Sc4Co7Sb4 (P-43m) by r2SCAN meta-GGA => G 73 GPa, modulus of elasticity in tension 186 GPa
Na₂NiGa₆Al₂₀O₄₁ (C2/m) by r2SCAN meta-GGA => G 93 GPa, modulus of elasticity in tension 236 GPa
tin (Cmcm) by r²SCAN+rVV10 => G 20 GPa, modulus of elasticity in tension 51 GPa [observed: Sn (I41/amd): Young's modulus 44.3 GPa (298 K, commercially pure); Sn (β (tetragonal), I41/amd): shear modulus 20.6 GPa]
MoReO₆ (Fm3̄m) by r2SCAN meta-GGA => G 131 GPa, modulus of elasticity in tension 334 GPa